First-principles data

Sn2Ge3 (Cm)
functional: HISS
N(E) within ~0.4 eV of EF: 0.020 states/eV per atom

Hf3Si2 (P4/mbm), palladium substitutional on silicon, 1 of 12 replaced
functional: AM05
remark: doubtful: it includes the strain energy of another functional's geometry
energy of substitution: 1.44 eV